Calculated properties

1. orthorhombic C1 Fe2 P1 Y1 (space group Cmcm): r2SCAN meta-GGA bulk modulus B 136 GPa
2. hexagonal Al3 Ca3 Rh1 Si2 (space group P-62m): r2SCAN meta-GGA bulk modulus B 76 GPa
3. monoclinic As2 Cd1 (space group P21/c): r²SCAN+rVV10 bulk modulus B 50 GPa
4. monoclinic C10H16Ag2Br4N4 (space group P21/c): r²SCAN+rVV10 bulk modulus B 16 GPa